clean Mo(110) surface, C atom (bonded to 2 H, O and C) of intact adsorbed BuOH, adsorbate coverage of 0.89 per nm² | PBEsol ΔSCF on r²SCAN+rVV10 geometries (remark: its lab check passed, but had no case like this) | C 1s BE (vs. EF, one-point calibration to experiment) 286.66 eV
wurtzite GaN, Ge incorporated on the Ga sublattice neighboring F at an interstitial site, lowest formation energy configuration for each q | DD-r²SCAN (remark: not checked against measurements) | relaxation volume of the defect with charge 0 6.4 Å^3 | biaxial strain coefficient of the formation energy, (001) plane, tensile strain positive, charge state q = 0 -129 meV/% | lowest slope of formation energy vs. tensile strain among defect orientations, uniaxial stress along [100], charge 0 -45 meV/% | highest slope of formation energy vs. tensile strain among defect orientations, uniaxial stress along [100], charge 0 -40 meV/%